According to r²SCAN+D3(BJ)+SOC, ZrTa5Mo6(001) surface (Immm, #71) (13.6 Å slab) has a density of electronic states g(E) within roughly 0.2 eV on either side of the Fermi level of 0.874 states/eV per atom.

According to r2SCAN, SrAu2Sn2 (P-1, #2) has an a of 4.647 angstrom, a cell length b of 5.144 angstrom, a length of lattice vector c of 6.146 angstrom, a crystallographic density D_x of 9.366 g cm⁻³, a mean NN distance of 2.876 angstrom and an Au–neighbour distance averaged over the 6 closest atoms of 2.833 angstrom.

According to r2SCAN, a V(C)[0] center (site 4 of 5) in TiSi4C5 (Cm, #8) (30-site supercell) has a net magnetic moment of the simulation cell (spin only) of 2.001 μ_B and a highest spin moment of any atom of 0.454 μ_B.

At the r²SCAN+rVV10 level, a neutral Sn vacancy in Mg3Ir2RhSn3 (P-62m) (27-atom cell, from the pure elements) (remark: doubtful: it includes the strain energy of another functional's geometry) shows an E_f of 2.3 eV.